cotunnite-type CaF<sub>2</sub>, Rh<sub>Ca</sub>, site fraction 1/8
functional: r²SCAN
M<sub>tot</sub> per cell: 3 Bohr magnetons
maximum site-projected spin moment: 2.375 Bohr magnetons

SrCa2PbTe4 in P2/m, neutral H interstitial, 32-atom cell
functional: MVS
M<sub>tot</sub> per cell: 1 Bohr magnetons
maximum site-projected spin moment: 0.198 Bohr magnetons

CsRbCa2Bi2 in P4mm, neutral Cs vacancy, 24-atom cell
functional: r²SCAN
remark: doubtful
M<sub>tot</sub> per cell: 0.500 Bohr magnetons
maximum site-projected spin moment: 0.066 Bohr magnetons

Th<sub>2</sub>S<sub>2</sub>SeH<sub>2</sub>, Bi<sub>Se</sub> in a sheet, site fraction 1/4
functional: HSE06
M<sub>tot</sub> per cell: 1 Bohr magnetons
maximum site-projected spin moment: 0.396 Bohr magnetons

trigonal Na<sub>3</sub>MoCl<sub>6</sub> in P-31c, #163, Va<sub>Na</sub><sup>×</sup> (site 2 of 2), 40-atom supercell
functional: r2SCAN+rVV10
M<sub>tot</sub> per cell: 11 Bohr magnetons
maximum site-projected spin moment: 2.279 Bohr magnetons

monoclinic In<sub>2</sub>Ga<sub>3</sub>Al<sub>2</sub>N<sub>7</sub> in Cm, #8, C<sub>N</sub> (next to 3 Al and 1 Ga), site fraction 1/21
functional: optB86b-vdW
M<sub>tot</sub> per cell: 0.998 Bohr magnetons
maximum site-projected spin moment: 0.271 Bohr magnetons

Pt5NiAs in Pmmm, Sb substituting for As, 1 in 4
functional: r²SCAN
M<sub>tot</sub> per cell: 0.000 Bohr magnetons

Pt5Ni3 in P4/mmm, Zn substituting for Ni (site 1 of 2), 16.7% Zn
functional: r²SCAN
remark: doubtful
M<sub>tot</sub> per cell: 7.42 Bohr magnetons

monoclinic KHClI in Pm, #6, Va<sub>Cl</sub><sup>×</sup>, 32-atom supercell
functional: LDA
M<sub>tot</sub> per cell: 1 Bohr magnetons
maximum site-projected spin moment: 0.736 Bohr magnetons

NbOBr3 in P-421m, neutral Br vacancy (1-fold site), 40-atom cell
functional: rVV10
M<sub>tot</sub> per cell: 1 Bohr magnetons
maximum site-projected spin moment: 0.221 Bohr magnetons

tetragonal CdIn<sub>2</sub>O<sub>4</sub> in I4<sub>1</sub>/amd, #141, W<sub>Cd</sub>, site fraction 1/4
functional: PBEsol+SOC
remark: doubtful: the moment doesn't fit the electron count, so bands are partly filled on this k-mesh
M<sub>tot</sub> per cell: 1.818 Bohr magnetons
maximum site-projected spin moment: 1.246 Bohr magnetons
maximum absolute local orbital moment: 0.289 Bohr magnetons

orthorhombic LaYO<sub>3</sub> in Pnma, #62, Ca<sub>Y</sub>, site fraction 1/8
functional: r²SCAN
M<sub>tot</sub> per cell: 1 Bohr magnetons
maximum site-projected spin moment: 0.084 Bohr magnetons

rhombohedral In<sub>4</sub>Ga<sub>3</sub>P<sub>2</sub>As<sub>5</sub> in R3m, #160, P<sub>i</sub><sup>×</sup>, 42-atom supercell
functional: SCAN+rVV10
M<sub>tot</sub> per cell: 0.949 Bohr magnetons
maximum site-projected spin moment: 0.172 Bohr magnetons

rhombohedral NaIn<sub>2</sub>BiI<sub>6</sub> in R3, #146, Va<sub>I</sub><sup>×</sup> (site 1 of 2), 30-atom supercell
functional: PBEsol
M<sub>tot</sub> per cell: 1 Bohr magnetons
maximum site-projected spin moment: 0.424 Bohr magnetons

rhombohedral Na<sub>2</sub>LiScCl<sub>6</sub> in R3, #146, Cd<sub>Na</sub> (site 2 of 2), site fraction 1/6
functional: r2SCAN+rVV10
M<sub>tot</sub> per cell: 1 Bohr magnetons
maximum site-projected spin moment: 0.406 Bohr magnetons

MgVPd14 in P4/mmm, Cu substituting for Pd (site 1 of 5), 1 in 28
functional: r2SCAN+D3(BJ)
remark: doubtful
M<sub>tot</sub> per cell: 2.157 Bohr magnetons